Calculated properties

When CaAgCuCl4 [Pm] is calculated with r²SCAN, the E_form is -1.49 eV atom⁻¹.
We ran HSE06 on Na3BI6 [C2/m] and found that its computed minimum direct band gap is 3.17 eV.